| Formula | Symmetry | System | Functional | Remark | Valence band maximum below the vacuum level [eV] | experiment |
|---|---|---|---|---|---|---|
| M'-type YTaO4 | - | (010) surface plane, slab thickness = 16.6 Å | LDA | - | 7.7 | - |
| BaCa2S3 | P-3m1 | (11-20) surface plane, slab thickness = 6.2 Å | HSE06@PBE | - | 4.5 | - |
| 3R-MoSe2 | - | nanosheet, 2-layer | LDA | doubtful | 5.3 | - |
| Al2PAs | R3m | (11-20) surface, 11.9 Å film | PBE+D3(BJ) | - | 5.6 | - |
| β-TaNO | P21/c | (001) surface, 10.3 Å film | PBEsol | - | 7.0 | - |
| GaS | P63mc | nanosheet, 3-layer | PBE+D3(BJ) | - | 5.8 | GaS (P63/mmc): ionisation energy = 6.5 eV |
| Ca4ZnO5 | I4/m | (110) surface plane, slab thickness = 10.6 Å | PBE | - | 3.6 | - |
| MgCd2O3 | P3m1 | (11-20) surface plane, slab thickness = 6.9 Å | RPBE | - | 5.5 | - |
| In6Se5S | Cm | nanosheet, 2-layer | r²SCAN+rVV10 | doubtful | 6.0 | - |
| WMoO4 | - | sheet | TPSS | - | 6.6 | - |
| Hf2Pt2Se3S5 | - | nanosheet | HSE06 | - | 6.2 | - |
| LiBiSeTe | Pmn21 | (100) surface plane, slab thickness = 6.7 Å | HSE06@PBE | - | 5.2 | - |
| sphalerite-type CdSe | - | (110) surface plane, slab thickness = 13.1 Å | LDA | - | 5.8 | CdSe (wurtzite, P63mc): ionisation energy = 6.62 eV ((110) face, photothreshold) |
| SrH4O3 | Pmc21 | nanosheet, 2-layer | revPBE+D3(BJ) | - | 6.2 | - |
| TiSnS4 | Imma | (110) surface, 10.0 Å film | LDA | - | 6.4 | - |
| CdZn4S4Se | R3m | (11-20) surface plane, slab thickness = 5.9 Å | PBEsol | - | 6.1 | - |
| γ-AlH3 | - | (010) surface plane, slab thickness = 7.3 Å | revPBE+D3(BJ) | doubtful: the cells may differ in a second way, such as a distortion that only some of them made, so their differences needn't come from the stated change | 7.0 | - |
| TiGeO4 | Cmmm | (010) surface plane, slab thickness = 12.9 Å | r2SCAN | - | 8.1 | - |
| AlBAs2 | R3m | (11-20) surface, 16.7 Å film | LDA | - | 4.9 | - |
| matlockite-type YOCl | - | (100) surface plane, slab thickness = 7.8 Å | LDA | - | 6.3 | - |
| Cd3Hg3S3TeSe2 | P31m | (10-10) surface plane, slab thickness = 6.4 Å | PBE | - | 5.7 | - |
| SnSSe | Cm | sheet, 1 layer | PBE+D3 | doubtful | 6.2 | - |
| LiAlO2 | P41212 | (001) surface plane, slab thickness = 4.7 Å | LDA | - | 6.4 | - |
| CaInAlO4 | R3m | (11-20) surface plane, slab thickness = 8.5 Å | PBEsol | - | 5.0 | - |
| MgTaNbO6 | P-421m | (100) surface, 9.5 Å film | PBEsol | - | 8.0 | - |
| In4Ga2Se5S | - | neutral gallium antisite on the indium site (GaIn) (site 2 of 4) in a sheet, 36-atom supercell | HSE06@PBE | doubtful | 6.3 | - |
| α-quartz SiO2 | P3121 | (0001) surface plane, slab thickness = 11.0 Å | HSE06@PBE | - | 9.8 | SiO2 (amorphous): ionisation energy = 9.4 eV |
| SnSe | - | (001)-oriented slab, roughly 12 angstroms thick | r²SCAN+rVV10 | - | 4.3 | - |
| GaAlN2 | Pmn21 | (100) surface plane, slab thickness = 6.3 Å | PBE | - | 5.8 | - |
| ScAlN2 | P4/mmm | (110) surface plane, slab thickness = 8.7 Å | rev-vdW-DF2 | - | 3.9 | - |
| GeSe2 | - | neutral selenium antisite on the germanium site (SeGe) in a sheet, 36-atom supercell | HSE06 | - | 5.6 | - |
| BeCdZnSe3 | P3m1 | (11-20) surface plane, slab thickness = 7.9 Å | PBEsol | - | 5.8 | - |